First-principles data

The (001) surface of Ti3As in P42/n (ending in Ti (out of TiAs) over As (out of TiAs) and Ti) was studied in r2SCAN meta-GGA, where its atom-projected moment m of the Ti atoms closest to the surface equals 0.60 μ_B. Within r2SCAN+U, a (100) slab of lithium manganese vanadium fluoride LiMnVF6 in P42nm, No. 102 (terminated by 3 F over LiMnV) is found to have an atom-projected moment m of the Mn atoms closest to the surface of 4.05 μ_B and an atom-projected moment m of the V atoms closest to the surface of 1.48 μ_B. Within r2SCAN meta-GGA, a (123) slab of thallium iron sulfide Tl2Fe3S4 in Ibam, No. 72 (terminated by 2 Fe over Fe) is found to have an atom-projected moment m of the Fe atoms closest to the surface of 3.07 μ_B. A (100) slab of CaMnBi2 intermetallic in P4/nmm, No. 129 (terminated by CaMnBi2 over CaMnBi2) was studied in r2SCAN+rVV10, where its atom-projected moment m of the Mn atoms closest to the surface equals 4.21 μ_B. Within r2SCAN meta-GGA, a (10-11) slab of titanium chromium carbide Ti4CrC5 in R-3m, No. 166 (terminated by half a layer of Ti over half a layer of C, Ti, C, half a layer of Ti and C) is found to have an atom-projected moment m of the Cr atoms closest to the surface of 1.04 μ_B. Within r2SCAN meta-GGA, the (110) surface of D03 Fe3Co in Fm-3m (ending in Fe3Co over Fe3Co) is found to have an atom-projected moment m of the Fe atoms closest to the surface of 2.99 μ_B and an atom-projected moment m of the Co atoms closest to the surface of 1.95 μ_B. Cr4GeS8(100) surface in F-43m, No. 216 (terminated by 2 S over 2 S and 2 Cr) was studied in r2SCAN meta-GGA, where its atom-projected moment m of the Cr atoms closest to the surface equals 2.53 μ_B. Within r2SCAN meta-GGA, the (100) surface of VNiGe in Pnma (ending in V over Ni) is found to have an atom-projected moment m of the V atoms closest to the surface of 1.77 μ_B. MnP2O7(010) surface in P21/c, No. 14 (terminated by O over O) was studied in r2SCAN+U, where its atom-projected moment m of the Mn atoms closest to the surface equals 3.26 μ_B. Within r2SCAN meta-GGA, the (110) surface of PuSn3 in Pm-3m (ending in half a plane of Sn over PuSn) is found to have an atom-projected moment m of the Pu atoms closest to the surface of 5.24 μ_B. Within r2SCAN meta-GGA, a (111) slab of silver copper fluoride Ag2CuF4 in Cmmm, No. 65 (terminated by half a layer of Ag over F) is found to have an atom-projected moment m of the Cu atoms closest to the surface of 0.74 μ_B. Within r2SCAN meta-GGA, a (001) slab of plutonium silicide PuSi in Pnma, No. 62 (terminated by PuSi over PuSi) is found to have an atom-projected moment m of the Pu atoms closest to the surface of 5.24 μ_B. A (100) slab of iron telluride FeTe2 in Pa-3, No. 205 (terminated by half a layer of Fe over Te) was studied in r2SCAN meta-GGA, where its atom-projected moment m of the Fe atoms closest to the surface equals 2.83 μ_B. A (10-11) slab of rubidium niobium bromide Rb3Nb2Br9 in P63/mmc, No. 194 (terminated by Br over Rb) was studied in r2SCAN+rVV10, where its atom-projected moment m of the Nb atoms closest to the surface equals 0.53 μ_B. Within r2SCAN meta-GGA, a (20-1) slab of iron vanadium sulfide FeV2S4 in C2/m, No. 12 (terminated by S over VS) is found to have an atom-projected moment m of the V atoms closest to the surface of 1.53 μ_B and an atom-projected moment m of the Fe atoms closest to the surface of 3.47 μ_B. A (101) slab of Fe3Co4Ga intermetallic in P4/mmm, No. 123 (terminated by half a layer of Fe over 2 Co) was studied in r2SCAN meta-GGA, where its atom-projected moment m of the Fe atoms closest to the surface equals 3.09 μ_B and its atom-projected moment m of the Co atoms closest to the surface equals 1.82 μ_B.